First-principles data

formula & system & theory & remark & ionic polarization P$_{ion}$ (nominal charges) [μC/cm²] \\
\hline
8-formula-unit perovskite BaTiO$_3$ cell containing 2 Na in place of Ba and 1 vacant O site & most stable configuration found, stress-free, Pm symmetry, pseudocubic setting (a ≤ b ≤ c) & DFT (PBEsol) & not checked against measurements; the cell is polar, so this may be a frozen ferroelectric's response; includes local shifts around the defects & 23.4 \\
rutile TiO$_2$ supercell (16 formula units) with 1 Ga and 1 Sb substituting for Ti atoms & lowest-energy configuration found, zero stress, Fmm2, ideal rutile axes a ≤ b & r²SCAN+rVV10 & not checked against measurements; the cell is polar, so this may be a frozen ferroelectric's response; undoped rutile TiO2 comes out much too soft; includes local shifts around the defects & 1.4 \\
perovskite SrZrO$_3$ with 2 substitutional Nd_Sr and 1 V_Sr in 8 formula units & most stable configuration found, stress-free, Pm symmetry, pseudocubic setting (a ≤ b ≤ c) & DFT (PBEsol) & not checked against measurements; the cell is polar, so this may be a frozen ferroelectric's response; includes local shifts around the defects & 10.7 \\